| formula | symmetry | theory | density of states N(E) averaged over approximately EF ± 0.2 eV [states/eV per atom] |
|---|---|---|---|
| Al5N4As | Imm2 | SG4 | 0.107 |